Ga4AlP3As2 [R3m, rhombohedral], In_Ga defect (site 1 of 4), 1 out of 16 | vdW-DF-cx (remark: doubtful: it includes the strain energy of another functional's geometry) | energy of substitution 0.6 eV
wurtzite-stannite Cu2HgSiSe4, Tl_Hg defect, 1 out of 4 | r2SCAN | energy of substitution 0.3 eV
Ge2SnF8 [C2/m, monoclinic], S_F defect (site 3 of 3), 1 out of 24 | rVV10 (remark: doubtful: the cell isn't fully relaxed) | energy of substitution 4.0 eV
La2Rh4AgAs3 [C222, orthorhombic], Cu_Rh defect (site 2 of 3), 1 out of 12 | HSE06 | energy of substitution 1.6 eV
V15Ru [Pm-3m, cubic], Fe_V defect (site 4 of 4), 1 out of 30 | r2SCAN | energy of substitution 0.0 eV
orthorhombic perovskite ZnGeO3, Cd_Zn defect, 1 out of 8 | PBEsol (remark: doubtful: the cell isn't fully relaxed) | energy of substitution 0.9 eV
monoclinic Ba2BiSbO6, Zn_Bi defect, 1 out of 4 | PBEsol | energy of substitution 0.5 eV
Pd3AuTe8 [C2/m], Cu substituting for Au, 1 in 4 | SevenNet-l3i5 (machine-learned potential) | energy of substitution 0.2 eV
MgY2Ag [Fm-3m, cubic], Au_Ag defect, 1 out of 8 | r2SCAN | energy of substitution -1.2 eV
ScPt6Zn [P4/mmm, tetragonal], Cd_Zn defect, 1 out of 4 | r2SCAN | energy of substitution 0.6 eV
Co5Ni3 [Cmmm, orthorhombic], Mn_Co defect (site 1 of 3), 1 out of 20 | PBEsol | energy of substitution 0.3 eV
Li4MoO5 [P-1, triclinic], P_O defect (site 2 of 5), 1 out of 20 | r2SCAN | energy of substitution 7.0 eV
Mg3Cd2Zn3S8 [Pm, monoclinic], Sb_Mg defect (site 3 of 3), 1 out of 6 | PBEsol (remark: doubtful) | energy of substitution 4.3 eV
CaV2O5 [Pmmn], In substituting for V, 1 in 8 | r²SCAN+rVV10 (remark: not the ground state; doubtful: it includes the strain energy of another functional's geometry) | energy of substitution 3.5 eV
L12 TiPt3 [Pm-3m], W substituting for Ti, 1 in 8 | HSE06 | energy of substitution 4.0 eV
Fe4CoGa2 [R-3m, rhombohedral], Os_Fe defect (next to 3 Co, 7 Fe and 4 Ga), 1 out of 16 | r2SCAN | energy of substitution 0.3 eV
NbW3Se8 [Pmm2, orthorhombic], As_Se defect (site 2 of 4), 1 out of 16 | PET-MAD-S 1.6 (machine-learned potential) (remark: doubtful: it includes the strain energy of another functional's geometry) | energy of substitution 1.2 eV
Hf2TiSSe5 [P3m1, trigonal], Cl_S defect, 1 out of 4 | r²SCAN+D3(BJ) | energy of substitution 0.1 eV
YSc2 [P-3m1, trigonal], Hf_Y defect, 1 out of 9 | HSE06 (remark: doubtful: it includes the strain energy of another functional's geometry) | energy of substitution 0.1 eV
CdHg5SeTe5 [P1, triclinic], Cl_Te defect (site 1 of 5), 1 out of 10 | HSE06 (remark: doubtful: it includes the strain energy of another functional's geometry) | energy of substitution -0.2 eV
CaPd2Au4 [I4/mmm, tetragonal], Cd_Au defect, 1 out of 16 | r²SCAN+SOC (remark: doubtful: it includes the strain energy of another functional's geometry) | energy of substitution -0.2 eV
Pb4Sn3S2Te5 [P1], Li substituting for Sn (next to 3 S and 3 Te), 1 in 6 | PET-MAD-S 1.6 (machine-learned potential) | energy of substitution -1.6 eV
Cd5HgS4Te2 [P1, triclinic], As_S defect (site 3 of 4), 1 out of 16 | PET-OMAD-S+D3(BJ) (machine-learned potential) | energy of substitution 2.0 eV
KNa2VO4 [I-42m, tetragonal], Hg_Na defect, 1 out of 8 | SOGGA (remark: doubtful: it includes the strain energy of another functional's geometry) | energy of substitution 3.5 eV
CaScNi2Al4 [Amm2], Cd substituting for Ca, 1 in 4 | PET-OMat-S (machine-learned potential) | energy of substitution 0.7 eV
HfV3In2C2 [P3m1], Mo substituting for V (site 3 of 3), 1 in 12 | HSE06 | energy of substitution 0.7 eV
K2Ca2PAs [P4mm, tetragonal], Ge_As defect, 1 out of 4 | HSE06 (remark: doubtful: it includes the strain energy of another functional's geometry) | energy of substitution 2.7 eV
C54-TiSi2, Ce_Ti defect, 1 out of 12 | r2SCAN | energy of substitution 3.3 eV
Sc4AsSb3 [Cmmm, orthorhombic], Bi_As defect, 1 out of 4 | SOGGA (remark: doubtful: it includes the strain energy of another functional's geometry) | energy of substitution 1.2 eV
Ti3Ru8Al5 [I4mm, tetragonal], Zn_Al defect (site 1 of 5), 1 out of 10 | r2SCAN | energy of substitution 1.8 eV
CdI2 [P-3m1, trigonal], Se_I defect (site 2 of 5), 1 out of 30 | r²SCAN+D3(BJ) | energy of substitution 1.9 eV
CaZn2P2 [P-3m1, trigonal], Se_P defect, 1 out of 12 | PBEsol | energy of substitution 0.1 eV